Simulation summary

| Compound | Case | Method | Remark | E_a,app (from the gas-phase reactant) [eV] |
|---|---|---|---|---|
| reaction Ru(MeCp)2* → Ru(cyclo[C(CH2)CHCHCHCH])(MeCp)* + H* on Ru(0001) precovered with 10.1 H per nm² | A = 1.59 nm² | RPBE//rev-vdW-DF2 | the search may have missed a lower arrangement of the layer; any barrier to entering the layer is left out | 1.50 |